r2SCAN run on amorphous InGaZnO4 (cooled at 270 K/ps), O atom (bonded to 3 Zn; 3.12 Å from the defect) at interstitial H (charge +1; as a hydroxyl; nearest metals Zn at 2.4 Å, Zn at 2.6 Å, In at 2.7 Å, Ga at 3.0 Å and In at 3.0 Å) (remark: not checked against measurements; a learned potential made the glass; includes a lasting rearrangement of the glass; without the cell's charged background, about 0.2 eV higher per unit of positive charge; with the core hole its sign may differ) finished: initial-state O 1s core-level shift (CLS) from the mean O binding energy in the defect-free film = -0.41 eV, initial-state O 1s core-level shift (CLS) from the same atom's binding energy in the pristine structure = 0.10 eV